DFT results

compound, space group, system, theory, remark, result
Zn3Al2Sn3N8, No. 6, "lead at the tin position (Pb_Sn) (site 1 of 3), sublattice concentration 1/6", DFT-LDA, doubtful: it includes the strain energy of another functional's geometry, substitution energy 1.57 eV
Y2PdAuAl4, No. 38, "neutral yttrium on the aluminum site (Y_Al) (5-fold site), 32 atoms/cell", HISS, -, density of states within about 0.4 eV of the Fermi energy 0.237 states/eV per atom
Co4NiCu, No. 174, -, r2SCAN meta-GGA, -, density of states within about 0.4 eV of the Fermi energy 0.811 states/eV per atom; spin polarization near the Fermi level -65.04 %; largest local magnetic moment (spin contribution) 1.907 μ_B
Na2AlF5, No. 12, -, r2SCAN meta-GGA, -, atomic volume 12.0 Å³ per atom
NiCu5, P-3m1, -, mBEEF, doubtful: it includes the strain energy of another functional's geometry, formation enthalpy 0.01 eV atom⁻¹
cerium fluorosulfide, No. 129, "(100) surface plane, 13.6 Å thick film", MS-PBEl, -, magnetization M 0.33 Bohr magnetons per atom
Hf3VAl2C2, No. 156, "neutral aluminum vacancy defect (Va_Al) (next to 6 Al and 6 Hf), 32 atoms/cell", vdW-DF-cx, -, density of states within about 0.4 eV of the Fermi energy 0.535 states/eV per atom; spin polarization near the Fermi level 2.04 %; largest local magnetic moment (spin contribution) 0.073 μ_B
La3NPBi, No. 11, "neutral lanthanum vacancy defect (Vac_La) (5-fold site), 24 atoms/cell", OFR2, -, density of states within about 0.4 eV of the Fermi energy 0.569 states/eV per atom